DFT-PBEsol predicts that ZrTi3O8 (Pm, #6) (ε_[100] = +2%, uniaxial) has an energy relative to the unstrained cell of 0.898 meV/atom and a uniaxial stress, positive in tension of 0.912 GPa. DFT-PBEsol predicts that a nanosheet of BiSb3Se2Te4 (+1.6% in-plane uniaxial strain perpendicular to the shortest lattice vector) has an energy relative to the unstrained cell of 1.284 meV/atom and a uniaxial stress, positive in tension of 0.975 N/m. PET-OMat-S (machine-learned potential) gives niobium mononitride (NbN) (I4_1md, #109) (+2% equibiaxial strain in (100), other strain components zero) an energy relative to the unstrained cell of 19.68 meV/atom and a mean in-plane stress, positive in tension of 13.58 GPa. DFT-PBE gives GaAl2N3 (Cm, #8) (ε_[100] = +3%, uniaxial) an energy relative to the unstrained cell of 8.476 meV/atom and a uniaxial stress, positive in tension of 8.306 GPa. PET-OMAD-S (machine-learned potential) gives In3GaO6 (R3, #146) (-3% equibiaxial strain in (0001)) an energy relative to the unstrained cell of 21.81 meV/atom and a mean in-plane stress, positive in tension of -10.04 GPa. GFN1-xTB (tight binding) predicts that CoNiSi4 (C2/m, #12) (sheared by +4.5% between the [010] and [001] axes) has an energy relative to the unstrained cell of 2.785 meV/atom and a shear stress of 1.599 GPa. r2SCAN+D3(BJ) predicts that Hg2ClI (I4mm, #107) (ε_[110] = +2%, uniaxial) has an energy relative to the unstrained cell of 0.975 meV/atom and a uniaxial stress, positive in tension of 0.543 GPa. LAK gives HfPtSi (F-43m, #216) (ε_[001] = +3%, uniaxial) an energy relative to the unstrained cell of 7.470 meV/atom and a uniaxial stress, positive in tension of 4.218 GPa. PBE+D3(BJ) predicts that cubic strontium fluoride (Fm-3m, #225) (+2.4% equibiaxial strain in (110)) has an energy relative to the unstrained cell of 6.781 meV/atom and a mean in-plane stress, positive in tension of 2.619 GPa. PET-OMat-S (machine-learned potential) predicts that tungstic oxide (WO3) (P-42_1m, #113) (+2% equibiaxial strain in (001), other strain components zero) (remark: doubtful) has an energy relative to the unstrained cell of 15.12 meV/atom and a mean in-plane stress, positive in tension of 7.188 GPa. EAM (force field) gives AgCu11Al4 (P-4m2) (+1.5% biaxial strain in the (001) plane) (remark: doubtful: it relaxed to a cell whose proportions differ from the given one's by over 8%) an energy relative to the unstrained cell of 0.730 meV/atom and a mean in-plane stress, positive in tension of 0.580 GPa. PET-MAD-S 1.6+D3(BJ) (machine-learned potential) gives BaCd2CSe (P3m1, #156) (-1% equibiaxial strain in (0001)) an energy relative to the unstrained cell of 1.378 meV/atom and a mean in-plane stress, positive in tension of -0.958 GPa. CHGNet 0.3.0 (machine-learned potential) predicts that tin(II) fluoride (SnF2) (P4_12_12, #92) (+2% equibiaxial strain in (110), other strain components zero) has an energy relative to the unstrained cell of 1.387 meV/atom and a mean in-plane stress, positive in tension of 0.452 GPa. PET-MAD-S 1.6 (machine-learned potential) predicts that Tl2ZnZrS4 (C2/m, #12) (+3% equibiaxial strain in (001), other strain components zero) has an energy relative to the unstrained cell of 10.29 meV/atom and a mean in-plane stress, positive in tension of 2.154 GPa. PET-OMat-S (machine-learned potential) gives Na3Ag2Cl5 (C2/m) (-0.75% uniaxial strain along [001]) an energy relative to the unstrained cell of 0.121 meV/atom and a uniaxial stress, positive in tension of -0.224 GPa. MACE-MPA-0 (machine-learned potential) gives Pt6Ge2Si (P-6, #174) (-2.4% equibiaxial strain in (11-20)) an energy relative to the unstrained cell of 4.159 meV/atom and a mean in-plane stress, positive in tension of -1.696 GPa. non-SCC DFTB (tight binding) predicts that SiO2 (P6222) (+3% biaxial strain in the (0001) plane) has an energy relative to the unstrained cell of 10.03 meV/atom and a mean in-plane stress, positive in tension of 4.133 GPa. MACE-MPA-0 (machine-learned potential) predicts that FeCo2Si (Fm-3m, #225) (+1% equibiaxial strain in (001)) has an energy relative to the unstrained cell of 1.196 meV/atom and a mean in-plane stress, positive in tension of 1.812 GPa. rigid-ion Morse (force field) predicts that BST50 (BaSrTi2O6) (Pm, #6) (+1.6% equibiaxial strain in (100)) (remark: doubtful) has an energy relative to the unstrained cell of 4.295 meV/atom and a mean in-plane stress, positive in tension of 3.354 GPa. CHGNet 0.3.0+D3(BJ) (machine-learned potential) predicts that marcasite-type osmium diphosphide (Pnnm, #58) (ε_[010] = +0.8%, uniaxial) has an energy relative to the unstrained cell of 0.214 meV/atom and a uniaxial stress, positive in tension of 0.623 GPa. rSCAN predicts that alpha-LiAlO2 (R-3m) (+2.4% biaxial strain in the (0001) plane, other dimensions held) has an energy relative to the unstrained cell of 13.89 meV/atom and a mean in-plane stress, positive in tension of 11.82 GPa. PET-OMat-S (machine-learned potential) gives Ba2TiSnO6 (P4/mmm, #123) (-0.8% equibiaxial strain in (100)) an energy relative to the unstrained cell of 1.664 meV/atom and a mean in-plane stress, positive in tension of -2.426 GPa. optB88-vdW gives Hf2TiSiO8 (I-4m2, #119) (ε_[110] = +2.4%, uniaxial) an energy relative to the unstrained cell of 2.993 meV/atom and a uniaxial stress, positive in tension of 3.549 GPa. PET-OMat-S (machine-learned potential) predicts that Ni2AlAs (Pmc2_1, #26) (-3% equibiaxial strain in (010)) has an energy relative to the unstrained cell of 14.22 meV/atom and a mean in-plane stress, positive in tension of -5.698 GPa.